ωB97X-D3(BJ) gives gaseous IrF(NH2)⁺ (triplet, cation of: amidofluoroiridium) a ZPE correction of 0.761 eV, a lowest harmonic vibrational frequency of 119 cm⁻¹ and a highest harmonic vibrational frequency of 3528 cm⁻¹.